{"compound": "lead at the Σ9 (114)[1-10] symmetric tilt grain boundary in bcc molybdenum", "system": "one impurity atom per 0.84 nm²", "method": "GGA-PBEsol", "remark": "the same calculation in r2SCAN missed its lab check", "minimum segregation energy over all sites, relative to a substitutional site in bulk Mo (negative if bound) [eV]": -1.87}